First-principles data

compound, case, theory, remark, result
InGaZnO4 in the amorphous phase, "Ga atom (bonded to 5 O at 1.91 to 2.01 Å), defect-free quenched configuration #6", r2SCAN, such values missed their lab check; a learned potential made the glass, nuclear quadrupole coupling constant C_Q of ⁷¹Ga 22.2 MHz; electric-field-gradient (EFG) asymmetry η 0.41
substitutional S on the Rh site at the Σ3 (111)[1-10] symmetric tilt grain boundary of CsCl-type RhAl, one solute per 0.61 nm² of boundary area, r2SCAN, "not checked against measurements; a lower, rearranged form isn't counted; the fracture surfaces are metastable", "Rice-Wang embrittlement energy per solute atom, signed negative for embrittlers and positive for cohesion enhancers, solute at its lowest-energy site on either fracture surface -3.11 eV; work of separation with solute minus that without, per area (solute at the most stable site of either fracture surface) -0.81 J/m2; surface segregation energy from a substitutional site in bulk RhAl, solute at its most stable site on either fracture surface (negative if bound) -4.98 eV"